Computed values

[r²SCAN] Zn2Sn2As3P (space group C2): crystal density = 5.27 g cm⁻³, energy above the convex hull of competing phases = 2 meV/atom, cohesion energy = 2.94 eV/atom
[r²SCAN] InGa2AlO6 (space group Pna2_1): crystal density = 5.87 g cm⁻³, cohesion energy = 5.16 eV/atom
[r2SCAN+rVV10] ordered Cd0.25Zn0.75Se (space group I-42m): crystal density = 5.44 g cm⁻³, energy above the convex hull of competing phases = 7 meV/atom, cohesion energy = 2.93 eV/atom
[r2SCAN+rVV10] CaGeI4 (space group C2/m): crystal density = 4.53 g cm⁻³, energy above the convex hull of competing phases = 7 meV/atom, cohesion energy = 3.09 eV/atom
[GGA-PBEsol] TaGe2 (space group P6_222): crystal density = 11.42 g cm⁻³, energy above the convex hull of competing phases = -73 meV/atom, electronic DOS g(EF) = 0.41 per eV per atom; vs measured: density = 11.392 g/cm³ (CrSi2 type, X-ray density)
[r2SCAN+rVV10] kawazulite (Bi2Te2Se): crystal density = 7.56 g cm⁻³, energy above the convex hull of competing phases = -12 meV/atom, cohesion energy = 2.91 eV/atom; vs measured: density = 8.08 g/cm³ (kawazulite, calculated from X-ray cell)
[r²SCAN] Tl3VSe4 (space group I-43m): crystal density = 6.79 g cm⁻³, energy above the convex hull of competing phases = -64 meV/atom, cohesion energy = 3.29 eV/atom
[r²SCAN] Y3Zn3Al2 (space group Cmcm): crystal density = 5.06 g cm⁻³, energy above the convex hull of competing phases = 11 meV/atom, cohesion energy = 3.47 eV/atom, electronic DOS g(EF) = 0.63 per eV per atom
[r2SCAN+U] HgZn8Fe3(PO4)8 (space group P-1): crystal density = 4.25 g cm⁻³, energy above the convex hull of competing phases = 28 meV/atom
[r²SCAN] Ni27GaSi26 (space group Pm-3m): crystal density = 6.68 g cm⁻³, energy above the convex hull of competing phases = 227 meV/atom, cohesion energy = 4.87 eV/atom, electronic DOS g(EF) = 0.22 per eV per atom
[r²SCAN] orthorhombic As2O5: crystal density = 4.45 g cm⁻³, energy above the convex hull of competing phases = -144 meV/atom, cohesion energy = 4.06 eV/atom; vs measured: cohesive energy = 4.0329 eV per atom (0 K); As2O5 (phase not stated): density = 4.32 g/cm³ (described as amorphous powder)
[r2SCAN+rVV10] Hf2TiO6 (space group Pbcn): crystal density = 8.18 g cm⁻³, energy above the convex hull of competing phases = 24 meV/atom, cohesion energy = 7.61 eV/atom